Simulation summary

SiBrI₃_ads → SiI₃_ads + Br_ads on silicon-terminated TiSi₂(111) with the C54 structure by harmonic transition-state theory on rev-vdW-DF2 (remark: this method missed its lab check on barriers; only an estimate, as no saddle converged) => log10 of the forward rate constant in s⁻¹ (200 °C) 10.1, log10 of the forward rate constant in s⁻¹ (300 °C) 10.5, log10 of the forward rate constant in s⁻¹ (400 °C) 10.8, log10 of the backward rate constant in s⁻¹ (300 °C, per site at unit coverages) 0.3, log10 of the reaction probability per collision from the gas (300 °C) -0.8
V_O–Cl complex near the a-HfO₂/a-In₂O₃ interface, in the amorphous HfO₂, 2.0 Å away from interface 1 by HSE06 hybrid DFT (remark: one site in one model; a lower structure may be missing; not checked against measurements) => binding energy (positive if bound) relative to a free Cl atom (charge +2 before and after) 0.52 eV, binding energy (positive if bound) relative to a free Cl atom (Fermi level at the CBM of amorphous In2O3) 1.59 eV
gas-phase dissociative electron attachment e⁻ + HfCl2(NMe2)2 → HfCl(NMe2)2⁻ + Cl by r²SCAN-D4//ωB97X-D3(BJ) (remark: not checked against measurements) => thermochemical threshold energy at 0 K 5.16 eV
Si–O bond cleavage in SiF₃-OSiH₃ (a cluster model of SiO₂) by H₃PO₄ together with H₃O⁺ in aqueous solution, associative mechanism, 3 additional explicit waters, preformed etchant complex at 1 mol/L by ωB97M-V/SMD//B3LYP-D4 (remark: this method missed its lab check; the change with temperature is unreliable; rough, as its top isn't a saddle) => Gibbs energy barrier at 80 °C (largest rise from the reactants or any minimum reached first) 61.5 kJ/mol, log10 of the Eyring rate per bond in s⁻¹ (80 °C, 1 mol/L of preassociated etchant) 3.8, Gibbs energy barrier at 160 °C (largest rise from the reactants or any minimum reached first) 76.2 kJ/mol, log10 of the Eyring rate per bond in s⁻¹ (160 °C, 1 mol/L of preassociated etchant) 3.8
Al/Ni-terminated (110) face of NiAl with one silver atom substituted at a top-layer aluminum site by r²SCAN+rVV10 on rescaled rev-vdW-DF2 geometries (remark: the same calculation in rev-vdW-DF2 missed its lab check on pure metals) => substitution energy (Ag taken from solid Ag, Al returned to solid Al) 1.50 eV, segregation energy (from the like site 4.2 Å deep, negative if this site is favored) -0.41 eV
gas-phase reaction Ta(OH)3 → Ta(OH)2 + OH by a collision-limit estimate on ωB97M-V//PBE0-D3(BJ) (remark: not checked against measurements; spin-contaminated; a ground state's spin is unsure) => log10 of an upper bound on the high-pressure rate constant in s⁻¹ (200 °C) -39.2, log10 of an upper bound on the high-pressure rate constant in s⁻¹ (300 °C) -29.5, log10 of an upper bound on the high-pressure rate constant in s⁻¹ (400 °C) -22.7
α-In₂Se₃ homobilayer (both tetrahedrally coordinated sides at the interface) switching from AcBbA BcCaB to AcBbA CaAbC by interlayer sliding, at 1 GPa vertical pressure, sites listed from the bottom up, capitals for anions by HSE06-D3(BJ) on r²SCAN+rVV10 geometries (remark: not checked against measurements; a layer's own planes slip at some shifts, so it may keep its form only by symmetry) => change in the electrostatic potential step (vacuum above minus below) 0.1 mV, switchable 2D polarization (half the magnitude of the change in the vertical dipole per area) 0.000 pC/m
gaseous CHCl2Br, name: bromodichloromethane by r²SCAN-D4//ωB97X-D3(BJ) => adiabatic ionization energy 10.30 eV